Calculated properties

Within rev-vdW-DF2, the (11-20) surface of TaSiC2 (R3m) (9.6 Å film) (remark: doubtful: it includes the strain energy of another functional's geometry) is found to have a surface formation energy of 2.1 J/m².
Within PET-OMat-S (machine-learned potential), the (001) face of orthorhombic VHfN2 (Pmmn) (film 15.3 angstroms in thickness) is found to have a surface formation energy of 1.8 J/m².
The (110) face of cubic Au (Im-3m) (film 6.9 angstroms in thickness) was studied in PBE+rVV10L (remark: doubtful: it includes the strain energy of another functional's geometry), where its surface formation energy equals 1.1 J/m². Experiment gives Au (fcc, Fm-3m) a mean surface energy of 1.4 J/m² (solid surface tension).
Within r²SCAN, the (010) face of monoclinic Ga2InP2As (Cm) (film 8.0 angstroms in thickness) is found to have a surface formation energy of 0.7 J/m².
Within GGA-PBEsol, the (100) face of orthorhombic Al3N2As (Imm2) (film 6.6 angstroms in thickness) (remark: doubtful: it includes the strain energy of another functional's geometry) is found to have a surface formation energy of 1.1 J/m².
The (11-20) face of hexagonal ZrAl (P-6m2) (film 6.1 angstroms in thickness) was studied in vdW-DF (remark: doubtful: it includes the strain energy of another functional's geometry), where its surface formation energy equals 1.3 J/m².
The (11-20) surface of NiAl (R-3m) (9.5 Å film) was studied in EAM (force field), where its surface formation energy equals 1.7 J/m².
The (001) face of orthorhombic Ir2TiWO8 (Immm) (film 9.8 angstroms in thickness) was studied in GGA-PBE, where its surface formation energy equals 0.8 J/m².
Within r²SCAN, the (11-20) face of rhombohedral ZnMgSe2 (R3m) (film 8.3 angstroms in thickness) is found to have a surface formation energy of 0.5 J/m².
The (100) face of FeB-type HfSi (Pnma) (film 3.4 angstroms in thickness) was studied in RPBE (remark: doubtful: it includes the strain energy of another functional's geometry), where its surface formation energy equals 2.3 J/m².
The (11-20) surface of InGa2As2Sb (P3m1) (8.5 Å film) was studied in r²SCAN, where its surface formation energy equals 0.4 J/m².
The (110) surface of WMoSi4 (C2/m) (11.9 Å film) was studied in GGA-PBE, where its surface formation energy equals 2.2 J/m².
Within GGA-PBEsol, the (11-20) face of α-AlLiO2 (R-3m) (film 8.4 angstroms in thickness) is found to have a surface formation energy of 2.2 J/m².
The (10-10) face of hexagonal Ni2Ge (P6_3/mmc) (film 3.4 angstroms in thickness) was studied in GGA-PBEsol, where its surface formation energy equals 1.8 J/m².
Within PBE+D4, the (11-20) face of hexagonal Bi2ZnCdK2 (P-6m2) (film 9.6 angstroms in thickness) (remark: doubtful: it includes the strain energy of another functional's geometry) is found to have a surface formation energy of 0.4 J/m².
The (100) face of tetragonal GeSiO4 (P-42_1m) (film 6.5 angstroms in thickness) was studied in MACE-MPA-0 (machine-learned potential), where its surface formation energy equals 1.0 J/m².